DFT results

We ran PET-MAD-S 1.6 (machine-learned potential) on TaNbW2 (P2/m) (-3% uniaxial strain along [100]) and found that its atomic volume is 16.7 Å^3/atom.

We ran GGA-PBEsol on rock-salt YN (Fm-3m) and found that its compression modulus is 171 GPa.

When Mg5Se2Te3 (I-4m2) is calculated with RPBE, the electron effective mass m* is 0.20 m0.

We ran GLLB-SC on Na2SiO3 (Cmc21) and found that its electron effective mass m* is 0.54 m0.